Computed values

Q: What does HSE06 (relaxed in HSE06) give for the F dopant at the O site of amorphous In-Ga-O with cation ratio In:Ga = 3:1 (remark: a learned potential made the glass; not checked against measurements; the sites that gave a value needn't be typical; some of the neutral vacancies are shallow in r2SCAN, and may ionise in a larger cell)?
A: The standard deviation over sites of the Fermi level, counted upwards from the conduction band minimum, at which the ion takes two electrons and parts into a neutral O vacancy and a distant ion (charge +1) is 0.20 eV.

Q: What does ωB97M-V/C-PCM//B3LYP-D4 give for the aqueous oxidation of the Si-Si bond of Si(OH)-Si at a corner of a ten-atom cage cut from silicon and capped with H, as on a (111) face (a cluster model of silicon) by H2O2 with F⁻ (stepwise oxidation by 1 molar preassociated etchant with 3 added explicit waters) (remark: this method missed its lab check; the change with temperature is unreliable)?
A: The log10 of the Eyring rate per bond in s⁻¹ (80 °C, 1 mol/L of preassociated etchant) is 1.5.